DFT results

Formula & Symmetry & Theory & Remark & Formation energy referenced to the Pm phases of PtPdV6Si4 and PtPdV6Ge4 [meV atom⁻¹] \\
\hline
PtPdV6Si2Ge2 & Pm, monoclinic & MS-PBEl & doubtful: it includes the strain energy of another functional's geometry & 1.239 \\